DFT results

## Ta16H [P-4m2], no spin
r2SCAN meta-GGA results
calculated density: 16.49 g/cm^3
E_coh per atom: 7.65 eV per atom
total DOS at the Fermi energy: 1.10 per eV per atom

## Mn2NbS6 (manganese niobium sulfide) [C2/m]
r²SCAN+rVV10 results
energy barrier for interlayer sliding: 1.46 meV Å⁻²